Q: What does RPBE give for a single Mo adatom on the Cu_0.75Co_0.25 top layer of Cu(100) (remark: not checked against measurements; functionals disagree on its spin; the added element's arrangement is assumed)?
A: The lowest-barrier direction's hop activation energy is 1.066 eV and the adatom–substrate atom exchange barrier is 0.446 eV.

Q: What does r²SCAN+rVV10 give for a single Mo adatom on the Ta_0.75Zn_0.25 top layer of Ta(110) (remark: not checked against measurements; the added element's arrangement is assumed)?
A: The lowest-barrier direction's hop activation energy is 1.251 eV and the adatom–substrate atom exchange barrier is 1.110 eV.

Q: What does RPBE give for a single Mo adatom on Ru(0001) with Sn in a quarter of its top layer (remark: not checked against measurements; the added element's arrangement is assumed)?
A: The lowest-barrier direction's hop activation energy is 1.562 eV and the adatom–substrate atom exchange barrier is 1.717 eV.

Task: estimate the DFT (PBEsol) result for a Rh adatom on W(211) (remark: the same calculation in r2SCAN+rVV10 missed its lab check on barriers).
Answer: lowest-barrier direction's hop activation energy 0.525 eV, adatom migration barrier for hopping in the second most favorable direction 1.591 eV and adatom–substrate atom exchange barrier 1.937 eV